First-principles data

harmonic transition-state theory on RPBE//rev-vdW-DF2 predicts that *MoF6 → *MoF5 + *F on Mo(110) predosed with fluorine to 10.7 atoms nm⁻² (1.12 nm² cell) (remark: the layer rearranges into a higher form than its reference, and a lower one may exist; an adsorbed state may be short-lived; it may split as it lands; the layer has a lower arrangement that the search missed; DFT didn't follow the whole path) has a log10 of the reverse rate constant in s⁻¹ at 300 °C, per site at unit coverages of 5.6. harmonic transition-state theory on RPBE//rev-vdW-DF2 gives the reaction Ir(C2H4)2(Cp)* → Ir(C2H4)2* + (Cp)* on Si-terminated IrSi(011) (axes b < a < c) (remark: the barrier may be far too high, as the path may not begin at the reactant's lowest pose; DFT didn't follow the whole path) a log10 of the reverse rate constant in s⁻¹ at 300 °C, per site at unit coverages of -6.5 and a log₁₀ of the surface reaction probability per collision from the gas phase at 300 °C of -12.7. harmonic transition-state theory on RPBE//rev-vdW-DF2 predicts that the loss of one H atom from adsorbed HCOOH to the Ru(10-15) surface, leaving COOH* and H*, at a C2H5 precoverage of 5.9 per nm² (1.35 nm² cell) (remark: the layer rearranges into a lower form than its reference; the layer rearranges into a higher form than its reference, and a lower one may exist; the layer has a lower arrangement that the search missed; the search may have missed a lower arrangement of the layer) has a log10 of the reverse rate constant in s⁻¹ at 300 °C, per site at unit coverages of -1.3. harmonic transition-state theory on optB88-vdW//rev-vdW-DF2 gives the step in which adsorbed MoCl5 and adsorbed SiI3 react to give adsorbed MoCl4 and adsorbed SiClI3 on Si-terminated Mo5Si3(110) (remark: the same calculation in rev-vdW-DF2 missed its lab check on barriers; a bond is so stretched that an adsorbate may be little more than its pieces; the saddle has no imaginary mode on a rigid slab; further bonds break past the saddle) a log10 of the reverse rate constant in s⁻¹ at 300 °C, per site at unit coverages of -3.6. harmonic transition-state theory on r2SCAN+rVV10//rev-vdW-DF2 predicts that Rh(CH2CHCH2)3(ads) → Rh(CH2CHCH2)2(ads) + CH2CHCH2(ads) on Rh(100) (remark: the same calculation in rev-vdW-DF2 missed its lab check on barriers; the path may not begin at the reactant's pose; it probably has a faster way to split; the saddle is mainly another motion than the bond's breaking) has a log10 of the reverse rate constant in s⁻¹ at 300 °C, per site at unit coverages of 4.9 and a log₁₀ of the surface reaction probability per collision from the gas phase at 300 °C of 0.0. harmonic transition-state theory on RPBE//rev-vdW-DF2 predicts that the reaction Si3H8* → SiH3SiHSiH3* + H* on Si-terminated NiSi2(111) precovered with 1.7 PF3 per nm² (1.15 nm² cell) (remark: an adsorbed state may be short-lived) has a log10 of the reverse rate constant in s⁻¹ at 300 °C, per site at unit coverages of -0.5. harmonic transition-state theory on optB88-vdW//rev-vdW-DF2 gives the elementary step SiH2Cl2* → SiHCl2* + H* on the Si termination of Mo3Si(110) at 8.9 nm⁻² Cl precoverage (1.35 nm² cell) (remark: the same calculation in rev-vdW-DF2 missed its lab check on clean surfaces' barriers; the layer rearranges into a higher form than its reference, and a lower one may exist; the barrier may be too low, as DFT didn't follow the whole path) a log10 of the reverse rate constant in s⁻¹ at 300 °C, per site at unit coverages of 4.1. harmonic transition-state theory on optB88-vdW//rev-vdW-DF2 gives the reaction SiH2I2* → SiHI2* + H* on Ru/Si-terminated CsCl-type RuSi(110) precovered with 6.2 CO per nm² (0.97 nm² cell) (remark: the same calculation in rev-vdW-DF2 missed its lab check on clean surfaces' barriers) a log10 of the reverse rate constant in s⁻¹ at 300 °C, per site at unit coverages of 3.7 and a base-10 logarithm of the reaction probability per incident gas molecule at 300 °C, if not blocked by the layer of -0.9. harmonic transition-state theory on r2SCAN+rVV10//rev-vdW-DF2 predicts that the reaction HCN* → CH* + N* on Al/Co-terminated CoAl(110) precovered with 14.3 Al per nm² (0.91 nm² cell) (remark: the same calculation in rev-vdW-DF2 missed its lab check on clean surfaces' barriers; the surface itself rearranges; the slab's lower magnetic state isn't used) has a log10 of the reverse rate constant in s⁻¹ at 300 °C, per site at unit coverages of -9.6. harmonic transition-state theory on r2SCAN+rVV10//rev-vdW-DF2 predicts that surface-bound SiH3N(C(CH3)(NCH(CH3)2))(CH(CH3)2) splitting into surface-bound iPr-amd and SiH3 on NiSi(010) with Ni/Si termination (axes b < a < c) (iPr-amd: N,N'-diisopropylacetamidinate) (remark: the same calculation in rev-vdW-DF2 missed its lab check on barriers; a pose with a barely broken bond is lower; the surface itself rearranges; the barrier may be too low, as DFT didn't follow the whole path) has a log10 of the reverse rate constant in s⁻¹ at 300 °C, per site at unit coverages of -1.8. harmonic transition-state theory on RPBE//rev-vdW-DF2 gives the elementary step cyclo[CH(SiI)CHCHCHCH]* → cyclo[CH(Si)CHCHCHCH]* + I* on the Si/Ti-terminated Ti5Si3(0001) surface (remark: the program warned about an electronic state; no saddle, as the path falls straight to the products) a log10 of the reverse rate constant in s⁻¹ at 300 °C, per site at unit coverages of 3.7. harmonic transition-state theory on r2SCAN+rVV10//rev-vdW-DF2 gives SiClI* → SiCl* + I* on the Sc/Si-terminated ScSi(010) surface (lattice constants c < a < b) (remark: the same calculation in rev-vdW-DF2 missed its lab check on barriers; a bond is so stretched that an adsorbate may be little more than its pieces) a log10 of the reverse rate constant in s⁻¹ at 300 °C, per site at unit coverages of -3.7. harmonic transition-state theory on rev-vdW-DF2 gives the dissociation step *RuH(PF3)2 → *RuH(PF3) + *PF3 on the (110) facet of RuAl terminated by both Al and Ru (remark: this method missed its lab check on barriers; a ligand is bound by another atom than usual) a log10 of the reverse rate constant in s⁻¹ at 300 °C, per site at unit coverages of 2.9. harmonic transition-state theory on optB88-vdW//rev-vdW-DF2 predicts that the reaction Al(CH3)3* + NiCl2* → Al(CH3)3Cl* + NiCl* on Al-terminated NiAl(100) (remark: the same calculation in rev-vdW-DF2 missed its lab check on barriers; a bond is so stretched that an adsorbate may be little more than its pieces; only an estimate, as no saddle converged; further bonds break past the saddle) has a log10 of the reverse rate constant in s⁻¹ at 300 °C, per site at unit coverages of 12.1. harmonic transition-state theory on RPBE//rev-vdW-DF2 predicts that the reaction Al(CH3)2Cl* → Al(CH3)2* + Cl* on Al-terminated Al3Ta(110) precovered with 8.6 C per nm² (1.4 nm² cell) (remark: the surface itself rearranges; the layer rearranges into a higher form than its reference, and a lower one may exist; the layer rearranges into a lower form than its reference; the layer has a lower arrangement that the search missed; may include a further rebuilding of the surface; further bonds break past the saddle) has a log10 of the reverse rate constant in s⁻¹ at 300 °C, per site at unit coverages of 5.1. harmonic transition-state theory on optB88-vdW//rev-vdW-DF2 predicts that the surface reaction between Zn(C2H5)2* and WCl5* giving Zn(C2H5)2Cl* and WCl4* on tungsten (110) (remark: the same calculation in rev-vdW-DF2 missed its lab check on barriers; a bond is so stretched that an adsorbate may be little more than its pieces; only an estimate, as no saddle converged) has a log10 of the reverse rate constant in s⁻¹ at 300 °C, per site at unit coverages of 13.1. harmonic transition-state theory on RPBE//rev-vdW-DF2 gives the reaction Zr(MeCp)2* → Zr(cyclo[C(CH3)CHCCHCH])(MeCp)* + H* on Al-terminated D023-ZrAl3(110) (remark: an adsorbate's ring lies on the surface, and has nearly left its metal; the barrier may be too low, as DFT didn't follow the whole path) a log10 of the reverse rate constant in s⁻¹ at 300 °C, per site at unit coverages of 2.7. harmonic transition-state theory on RPBE//rev-vdW-DF2 gives the reaction SiH2I2* → SiH2I* + I* on Si-terminated tetragonal MoSi2(112) precovered with 3.6 (Cp) per nm² (1.65 nm² cell) (remark: the layer rearranges into a higher form than its reference, and a lower one may exist; the search may have missed a lower arrangement of the layer) a log10 of the reverse rate constant in s⁻¹ at 300 °C, per site at unit coverages of 6.2 and a base-10 logarithm of the reaction probability per incident gas molecule at 300 °C, if not blocked by the layer of -24.5. harmonic transition-state theory on rev-vdW-DF2 predicts that the reaction Cu(Cp)* + O* → Cu(cyclo[CCHCHCHCH])* + OH* on Cu(111) (remark: this method missed its lab check on barriers; an adsorbate's ring lies on the surface, and has nearly left its metal) has a log10 of the reverse rate constant in s⁻¹ at 300 °C, per site at unit coverages of 6.1. harmonic transition-state theory on rev-vdW-DF2 predicts that AlH2(acac)* → AlH(acac)* + H* on the Co(0001) surface (acac: acetylacetonate) (remark: this method missed its lab check on barriers) has a log10 of the reverse rate constant in s⁻¹ at 300 °C, per site at unit coverages of 4.2 and a log₁₀ of the surface reaction probability per collision from the gas phase at 300 °C of 0.0. harmonic transition-state theory on optB88-vdW//rev-vdW-DF2 predicts that the Langmuir–Hinshelwood step acac(a) + N2H4(a) → Hacac(a) + NH2NH(a) over Pt(111) (Hacac: acetylacetone (enol), acac: acetylacetonate) (remark: the same calculation in rev-vdW-DF2 missed its lab check on barriers) has a log10 of the reverse rate constant in s⁻¹ at 300 °C, per site at unit coverages of 11.3. harmonic transition-state theory on r2SCAN+rVV10//rev-vdW-DF2 predicts that the dissociation of adsorbed AlH(CH3)2 into adsorbed AlH(CH3) and CH3 on the Al/Ir-terminated IrAl(110) surface already bearing 7.8 CH3 per nm² (1.02 nm² cell) (remark: the same calculation in rev-vdW-DF2 missed its lab check on clean surfaces' barriers; the surface itself rearranges; the layer rearranges into a higher form than its reference, and a lower one may exist; the saddle has no imaginary mode on a rigid slab) has a log10 of the reverse rate constant in s⁻¹ at 300 °C, per site at unit coverages of -3.2. harmonic transition-state theory on r2SCAN+rVV10//rev-vdW-DF2 gives the reaction Al(N(CH3)2)2(Cp)* → Al(N(CH3)2)(Cp)* + N(CH3)2* on Al/Cu-terminated θ-CuAl2(101) (remark: the same calculation in rev-vdW-DF2 missed its lab check on barriers) a log10 of the reverse rate constant in s⁻¹ at 300 °C, per site at unit coverages of 4.5 and a log₁₀ of the surface reaction probability per collision from the gas phase at 300 °C of 0.0. harmonic transition-state theory on optB88-vdW//rev-vdW-DF2 gives the reaction IrH(PF3)4* → IrH(PF3)3* + PF3* on Ir(111) precovered with 5.0 P per nm² (1.61 nm² cell) (remark: the same calculation in rev-vdW-DF2 missed its lab check on clean surfaces' barriers; the surface itself rearranges; the layer rearranges into a higher form than its reference, and a lower one may exist) a log10 of the reverse rate constant in s⁻¹ at 300 °C, per site at unit coverages of -4.8.